Calculated properties

When Y2Sc4In2PN [I4/mmm] is calculated with MS-B86bl (remark: doubtful: the cell and its end members may not have kept one structure), the ΔE_mix vs. P4/mmm YSc2InN and P4/mmm YSc2InP is -5.043 meV atom⁻¹.